DFT results

## ordered Sr$_{0.5}$Ca$_{0.5}$PdGa [#164]
r²SCAN results
4d-projected local density of states at the Fermi level per eV per strontium atom: 0.47
3d-projected local density of states at the Fermi level per eV per calcium atom: 0.36
4d-projected local density of states at the Fermi level per eV per palladium atom: 0.21
4s-projected local density of states at the Fermi level per eV per gallium atom: 0.056
4p-projected local density of states at the Fermi level per eV per gallium atom: 0.95

## Ni$_{4}$IrPd$_{3}$ [#139]
r²SCAN results
3d-projected local density of states at the Fermi level per eV per nickel atom: 1.11
5d-projected local density of states at the Fermi level per eV per iridium atom: 0.94
4d-projected local density of states at the Fermi level per eV per palladium atom: 0.39

## Ca$_{6}$Au$_{2}$NS [#14]
r2SCAN+rVV10 results
3d-projected local density of states at the Fermi level per eV per calcium atom: 0.52
5d-projected local density of states at the Fermi level per eV per gold atom: 0.033
2p-projected local density of states at the Fermi level per eV per nitrogen atom: 0.24
3p-projected local density of states at the Fermi level per eV per sulfur atom: 0.13

## Ag$_{5}$ZnGa$_{6}$ [#12]
r²SCAN results
4d-projected local density of states at the Fermi level per eV per silver atom: 0.063
3d-projected local density of states at the Fermi level per eV per zinc atom: 0.010
4s-projected local density of states at the Fermi level per eV per gallium atom: 0.11
4p-projected local density of states at the Fermi level per eV per gallium atom: 0.35

## YCoGa$_{2}$ [#62]
r²SCAN results
4d-projected local density of states at the Fermi level per eV per yttrium atom: 0.58
3d-projected local density of states at the Fermi level per eV per cobalt atom: 0.85
4s-projected local density of states at the Fermi level per eV per gallium atom: 0.027
4p-projected local density of states at the Fermi level per eV per gallium atom: 0.26

## Sc$_{5}$SbSe$_{4}$ [#71]
r²SCAN results
3d-projected local density of states at the Fermi level per eV per scandium atom: 0.99
5s-projected local density of states at the Fermi level per eV per antimony atom: 0.006
5p-projected local density of states at the Fermi level per eV per antimony atom: 0.10
4p-projected local density of states at the Fermi level per eV per selenium atom: 0.064

## TiCrIrAl [#216]
r²SCAN results
3d-projected local density of states at the Fermi level per eV per titanium atom: 0.65
3d-projected local density of states at the Fermi level per eV per chromium atom: 1.61
5d-projected local density of states at the Fermi level per eV per iridium atom: 0.24
3p-projected local density of states at the Fermi level per eV per aluminum atom: 0.054

## Ba$_{2}$Tb$_{2}$Co$_{4}$O$_{11}$ [#3]
r2SCAN+U results
5d-projected local density of states at the Fermi level per eV per barium atom: 0.003
5d-projected local density of states at the Fermi level per eV per terbium atom: 0.007
3d-projected local density of states at the Fermi level per eV per cobalt atom: 0.15
2p-projected local density of states at the Fermi level per eV per oxygen atom: 0.075